Task: estimate the LDA result for the (100) surface of Ru5Rh (space group C2/m) (4.7 Å film).
Answer: work function 4.70 eV

Q: What does r2SCAN+D3(BJ)-ATM give for the (10-10) surface of RhZn2Al6 (space group P-62m) (12.3 Å film)?
A: The work function is 4.53 eV.

Task: estimate the HSE06 result for the HfSbTe (100) surface (space group Immm, orthorhombic) (9.6 Å thick).
Answer: work function 4.40 eV

Task: estimate the vdW-DF result for the Fe2RhTi (110) surface (space group F-43m, cubic) (4.2 Å thick) (remark: doubtful).
Answer: work function 4.10 eV